{"formula": "bare monoclinic HfO2(-111)", "case": "Si atom (bonded to 2 H and 2 N, and to O of the surface) of intact adsorbed SiH2(NHtBu)2, coverage 0.76 per nm²", "xc": "HSE06 ΔSCF on r2SCAN+rVV10 geometries", "remark": "its lab check passed, but had no case like this; at best metastable, as a reacted form is lower", "BE(Si 2p3/2) relative to E_vac of the surface prior to adsorption (single-line experimental calibration) [eV]": 106.90}
{"formula": "(0001)-oriented α-Al₂O₃ with its surface hydroxylated to 15.3 bridging OH per nm²", "case": "Si atom (in a molecule with no bond to the surface; bonded to 2 N and 2 C) of intact adsorbed SiMe2(NMe2)2, coverage 0.73 per nm²", "xc": "r2SCAN ΔSCF on r2SCAN+rVV10 geometries", "remark": "its lab check passed, but had no case like this", "BE(Si 2p3/2) relative to E_vac of the surface prior to adsorption (single-line experimental calibration) [eV]": 105.56}
{"formula": "Si(100)-(2×1), with one H on each dimer atom", "case": "surface Si atom (bonded to 4 Si, and to Co of the adsorbate; 1.3 Å below the adsorbate-free surface's top heavy atom) beside the adsorbed product of the step Si-H* + CoCp(CO)2 → Si-Co(CO)2* + CpH, coverage 0.85 per nm²", "xc": "PBEsol ΔSCF on r2SCAN+rVV10 geometries", "remark": "its lab check passed, but had no case like this; the product may have lower forms", "BE(Si 2p3/2) relative to E_vac of the surface prior to adsorption (single-line experimental calibration) [eV]": 104.02, "Si 2p3/2 core-level shift with respect to the substrate line [eV]": 0.03}
{"formula": "clean Ru(0001) surface", "case": "Si atom (bonded to 2 C and 2 Cl) of intact adsorbed SiMe2Cl2, coverage 0.99 per nm²", "xc": "PBEsol ΔSCF on r2SCAN+rVV10 geometries", "remark": "its lab check passed, but had no case like this; at best metastable, as a reacted form is lower", "Si 2p3/2 core-level binding energy (CLBE, Fermi-level reference, aligned to one measured peak) [eV]": 102.06}
{"formula": "pristine β-Si₃N₄(10-10)", "case": "surface Si atom (bonded to 3 N, and to Br of the adsorbate; 0.2 Å above the adsorbate-free surface's top heavy atom) beside intact adsorbed HBr, coverage 0.76 per nm²", "xc": "r2SCAN ΔSCF on r2SCAN+rVV10 geometries", "remark": "its lab check passed, but had no case like this; at best metastable, as a reacted form is lower", "BE(Si 2p3/2) relative to E_vac of the surface prior to adsorption (single-line experimental calibration) [eV]": 108.26, "Si 2p3/2 core-level shift with respect to the substrate line [eV]": 0.87, "initial-state part of BE(Si 2p3/2) − BE(substrate Si 2p3/2) [eV]": 0.87, "final-state (screening) contribution to the Si 2p3/2 binding energy shift from the substrate line [eV]": 0.00}
{"formula": "amorphous SiO2 with 2.1 OSiMe3 and 2.1 OH per nm²", "case": "surface Si atom (bonded to O and 2 C, and to O of the adsorbate; 1.3 Å below the adsorbate-free surface's top heavy atom) beside reacted O2 (turned into CH3O2 (with CH3 from the slab, on Si)), coverage 0.69 per nm²", "xc": "HSE06 ΔSCF on r2SCAN+rVV10 geometries", "remark": "its lab check passed, but had no case like this; one small patch, and a learned potential made the glass; the surface is metastable, as it has a lower form; other products may be lower", "BE(Si 2p3/2) relative to E_vac of the surface prior to adsorption (single-line experimental calibration) [eV]": 106.44, "Si 2p3/2 core-level shift with respect to the substrate line [eV]": -1.98}
{"formula": "clean (110) surface of In₀.₅Ga₀.₅As", "case": "Si atom (in Cl3Si; bonded to 3 Cl, and to As of the surface) of reacted SiCl4 (split into Cl3Si (on As) and Cl (on Ga)), coverage 0.69 per nm²", "xc": "r2SCAN ΔSCF on r2SCAN+rVV10 geometries", "remark": "its lab check passed, but had no case like this; the alloy is an ordered stand-in; other products may be lower", "BE(Si 2p3/2) relative to E_vac of the surface prior to adsorption (single-line experimental calibration) [eV]": 107.68}
{"formula": "pristine (001) facet of C54-type TiSi₂", "case": "Si atom (bonded to 3 H and Cl, and to Ti of the surface) of intact adsorbed SiH3Cl, coverage 0.64 per nm²", "xc": "r2SCAN ΔSCF on r2SCAN+rVV10 geometries", "remark": "its lab check passed, but had no case like this; the thin slab distorts; the surface is metastable, as it has a lower form; at best metastable, as a reacted form is lower", "Si 2p3/2 core-level binding energy (CLBE, Fermi-level reference, aligned to one measured peak) [eV]": 100.45, "Si 2p3/2 core-level shift with respect to the substrate line [eV]": 1.47, "initial-state part of BE(Si 2p3/2) − BE(substrate Si 2p3/2) [eV]": 0.91, "final-state (screening) contribution to the Si 2p3/2 binding energy shift from the substrate line [eV]": 0.56}
{"formula": "clean NiSi(010) surface (indexed in Pnma with b as the shortest axis)", "case": "surface Si atom (bonded to 6 Ni and Si, and to Ti of the adsorbate; 1.4 Å below the adsorbate-free surface's top heavy atom) beside reacted TiI4 (split into I2Ti (on Ni and Si), I (on Si) and I (on Ni)), coverage 0.89 per nm²", "xc": "PBEsol ΔSCF on r2SCAN+rVV10 geometries", "remark": "its lab check passed, but had no case like this; the thin slab distorts; the surface is metastable, as it has a lower form; other products may be lower", "Si 2p3/2 core-level binding energy (CLBE, Fermi-level reference, aligned to one measured peak) [eV]": 99.68, "Si 2p3/2 core-level shift with respect to the substrate line [eV]": -0.09}